First-principles data

Cu2Te3 (space group R-3m) by r2SCAN+rVV10 -> exfoliation energy per unit area 33.4 meV/Å^2, exfoliation energy 89 meV per atom, single-layer electronic density of states at the Fermi energy 0.42 per eV per atom, monolayer work function 5.17 eV, single-layer thickness (outermost atoms, center to center) 6.12 Å
Mg3Si4O10(O2) (space group Cc) by r2SCAN+rVV10 -> exfoliation energy per unit area 9.1 meV/Å^2, exfoliation energy 12 meV per atom, rigid-layer exfoliation energy 14.3 meV/Å^2, single-layer ionization energy (IE) 7.84 eV, electron affinity EEA of the free-standing monolayer 3.91 eV
triclinic As₂Te₃O₁₁ (space group P1̄, no. 2) by r2SCAN+rVV10 -> exfoliation energy per unit area 21.9 meV/Å^2, exfoliation energy 65 meV per atom, single-layer ionization energy (IE) 7.02 eV
monoclinic Ni₂CrTe₃ (space group P2₁/m, no. 11) by r2SCAN+rVV10 -> exfoliation energy per unit area 24.9 meV/Å^2, exfoliation energy 83 meV per atom, single-layer electronic density of states at the Fermi energy 0.45 per eV per atom, monolayer work function 4.78 eV, net moment μ_net of the free-standing layer 1.17 μB per formula unit
Gd2C2BrCl (space group Cm) by r2SCAN+rVV10 -> exfoliation energy per unit area 14.1 meV/Å^2, exfoliation energy 31 meV per atom, single-layer electronic density of states at the Fermi energy 0.27 per eV per atom, monolayer band overlap 0.46 eV, vacuum level difference between the two sides of the monolayer 0.02 eV
monoclinic TaMoS₄ (space group Cm, no. 8) by r2SCAN+rVV10 -> exfoliation energy per unit area 24.1 meV/Å^2, exfoliation energy 74 meV per atom, single-layer ionization energy (IE) 6.24 eV
TiSe3 (space group P21/m) by r2SCAN+rVV10 -> exfoliation energy per unit area 22.0 meV/Å^2, exfoliation energy 52 meV per atom, single-layer ionization energy (IE) 5.08 eV, electron affinity EEA of the free-standing monolayer 4.83 eV, single-layer thickness (outermost atoms, center to center) 5.96 Å
monoclinic ScPS₄ (space group P2₁/c, no. 14) by r2SCAN+rVV10 -> exfoliation energy per unit area 15.3 meV/Å^2, exfoliation energy 49 meV per atom, single-layer ionization energy (IE) 6.68 eV, electron affinity EEA of the free-standing monolayer 4.50 eV, single-layer thickness (outermost atoms, center to center) 4.97 Å
monoclinic NiPt₃Te₈ (space group C2/m, no. 12) by r2SCAN+rVV10 -> exfoliation energy per unit area 30.0 meV/Å^2, exfoliation energy 139 meV per atom, single-layer ionization energy (IE) 4.76 eV
monoclinic Ag₂PbIrCl₈ (space group P2/m, no. 10) by r2SCAN+rVV10 -> exfoliation energy per unit area 15.6 meV/Å^2, exfoliation energy 69 meV per atom, single-layer electronic density of states at the Fermi energy 0.58 per eV per atom, monolayer work function 6.71 eV, net moment μ_net of the free-standing layer 0.91 μB per formula unit
trigonal LiGeSbF₆ (space group P3, no. 143) by r2SCAN+rVV10 -> exfoliation energy per unit area 23.5 meV/Å^2, exfoliation energy 71 meV per atom, rigid-layer exfoliation energy 36.6 meV/Å^2, vacuum level difference between the two sides of the monolayer 1.91 eV
monoclinic Pt₃RhTe₈ (space group C2/m, no. 12) by r2SCAN+rVV10 -> exfoliation energy per unit area 35.7 meV/Å^2, exfoliation energy 167 meV per atom, exfoliation energy relative to a lower-energy bulk stacking 36.0 meV/Å^2, single-layer electronic density of states at the Fermi energy 0.24 per eV per atom, monolayer work function 5.05 eV
orthorhombic AlOCl (space group Pca2₁, no. 29) by r2SCAN+rVV10 -> exfoliation energy per unit area 11.0 meV/Å^2, exfoliation energy 25 meV per atom, single-layer ionization energy (IE) 8.47 eV, electron affinity EEA of the free-standing monolayer 3.41 eV, single-layer thickness (outermost atoms, center to center) 5.49 Å
orthorhombic CaAu₂SnSe₄ (space group I222, no. 23) by r2SCAN+rVV10 -> exfoliation energy per unit area 21.9 meV/Å^2, exfoliation energy 134 meV per atom, single-layer ionization energy (IE) 6.32 eV
trigonal Sb₃SeI₇ (space group P3m1, no. 156) by r2SCAN+rVV10 -> exfoliation energy per unit area 13.6 meV/Å^2, exfoliation energy 76 meV per atom, vacuum level difference between the two sides of the monolayer 0.08 eV
rhombohedral Mn₃RhTe₈ (space group R3̄m, no. 166) by r2SCAN+rVV10 -> exfoliation energy per unit area 22.9 meV/Å^2, exfoliation energy 97 meV per atom, exfoliation energy relative to a lower-energy bulk stacking 24.8 meV/Å^2, single-layer electronic density of states at the Fermi energy 0.28 per eV per atom, monolayer work function 4.98 eV
trigonal GaSiS₃ (space group P3̄1m, no. 162) by r2SCAN+rVV10 -> exfoliation energy per unit area 16.3 meV/Å^2, exfoliation energy 51 meV per atom, exfoliation energy relative to a lower-energy bulk stacking 18.3 meV/Å^2, single-layer ionization energy (IE) 6.41 eV
PdS2 (space group C2/m) by r2SCAN+rVV10 -> exfoliation energy per unit area 28.1 meV/Å^2, exfoliation energy 142 meV per atom, single-layer ionization energy (IE) 5.72 eV, electron affinity EEA of the free-standing monolayer 4.50 eV
BaSrPdSi (space group R3m) by r2SCAN+rVV10 -> exfoliation energy per unit area 36.5 meV/Å^2, exfoliation energy 149 meV per atom, monolayer work function 2.71 eV, single-layer thickness (outermost atoms, center to center) 3.90 Å, strain ε of the layer when freed from the bulk 2.3 %
monoclinic LiVP₂Se₆ (space group C2, no. 5) by r2SCAN+rVV10 -> exfoliation energy per unit area 16.9 meV/Å^2, exfoliation energy 58 meV per atom, single-layer ionization energy (IE) 5.70 eV, electron affinity EEA of the free-standing monolayer 5.25 eV, net moment μ_net of the free-standing layer 2 μB per formula unit
monoclinic CrPSe₂S₂ (space group C2/m, no. 12) by r2SCAN+rVV10 -> exfoliation energy per unit area 17.5 meV/Å^2, exfoliation energy 62 meV per atom, single-layer ionization energy (IE) 6.04 eV, electron affinity EEA of the free-standing monolayer 4.86 eV
CrSAt (space group Pmmn) by r2SCAN+rVV10 -> exfoliation energy per unit area 17.6 meV/Å^2, exfoliation energy 52 meV per atom, single-layer ionization energy (IE) 5.35 eV
monoclinic NaYAt₄ (space group P2/m, no. 10) by r2SCAN+rVV10 -> exfoliation energy per unit area 12.6 meV/Å^2, exfoliation energy 74 meV per atom, single-layer ionization energy (IE) 6.08 eV, electron affinity EEA of the free-standing monolayer 3.78 eV
monoclinic GeNbTe₆ (space group C2/m, no. 12) by r2SCAN+rVV10 -> exfoliation energy per unit area 22.4 meV/Å^2, exfoliation energy 97 meV per atom, single-layer electronic density of states at the Fermi energy 0.37 per eV per atom, monolayer work function 4.39 eV, net moment μ_net of the free-standing layer 0.35 μB per formula unit
monoclinic C₄H₂CuN₂O₂ (space group C2/c, no. 15) by r2SCAN+rVV10 -> exfoliation energy per unit area 11.6 meV/Å^2, exfoliation energy 16 meV per atom, exfoliation energy relative to a lower-energy bulk stacking 11.8 meV/Å^2, single-layer ionization energy (IE) 6.25 eV
CoNbSe4 (space group Pmn21) by r2SCAN+rVV10 -> exfoliation energy per unit area 22.6 meV/Å^2, exfoliation energy 76 meV per atom, single-layer electronic density of states at the Fermi energy 0.16 per eV per atom, monolayer band overlap 0.14 eV, monolayer work function 5.34 eV
rhombohedral Ga₂Nb₃S₆ (space group R32, no. 155) by r2SCAN+rVV10 -> exfoliation energy per unit area 22.9 meV/Å^2, exfoliation energy 60 meV per atom, single-layer electronic density of states at the Fermi energy 0.24 per eV per atom, monolayer work function 4.76 eV, single-layer thickness (outermost atoms, center to center) 6.59 Å
trigonal Li₂CeCl₆ (space group P3̄1c, no. 163) by r2SCAN+rVV10 -> exfoliation energy per unit area 10.9 meV/Å^2, exfoliation energy 45 meV per atom, single-layer ionization energy (IE) 8.62 eV, electron affinity EEA of the free-standing monolayer 6.63 eV
LaHAt2 (space group P63/mmc) by r2SCAN+rVV10 -> exfoliation energy per unit area 15.3 meV/Å^2, exfoliation energy 60 meV per atom, single-layer ionization energy (IE) 6.25 eV, electron affinity EEA of the free-standing monolayer 3.05 eV
trigonal CoPd₂O₆ (space group P3̄1m, no. 162) by r2SCAN+U+rVV10 -> exfoliation energy per unit area 24.4 meV/Å^2, exfoliation energy 62 meV per atom, exfoliation energy relative to a lower-energy bulk stacking 24.9 meV/Å^2, single-layer ionization energy (IE) 8.30 eV
AuPS2 (space group Pm) by r2SCAN+rVV10 -> exfoliation energy per unit area 21.4 meV/Å^2, exfoliation energy 95 meV per atom, vacuum level difference between the two sides of the monolayer 0.27 eV
NbSe2 (space group P-6m2) by r2SCAN+rVV10 -> exfoliation energy per unit area 22.5 meV/Å^2, exfoliation energy 78 meV per atom, single-layer ionization energy (IE) 5.60 eV, electron affinity EEA of the free-standing monolayer 5.52 eV